DFT results

crystal & space group & case & functional & remark & result \\
\hline
Sr$_{3}$Cu$_{2}$Ge$_{3}$(001) surface & Cmcm & 7.9 Å film & DFT-PBEsol & - & surface energy γ 1.00 J/m2 \\
LuRhSn & P31m & neutral Lu vacancy, 27-atom cell, from the pure elements & SevenNet-0 (machine-learned potential) & - & defect formation energy 2.94 eV \\
La3ZnO & Imma & neutral Zn vacancy, 30-atom cell & DFT-r2SCAN & - & density of states within about 0.4 eV of the Fermi energy 0.752 states/eV per atom \\
SrAuZn$_{2}$Sn(100) surface & I4mm & 8.9 Å film & DFT-HSE06 & doubtful: it includes the strain energy of another functional's geometry & surface energy γ 0.79 J/m2 \\